DFT results

Calculations on ThFe2Si2 (I4/mmm) (transition: Néel) with r²SCAN disordered spins, mean field yield a molecular-field Néel point from a spin-disorder calculation of 933 K.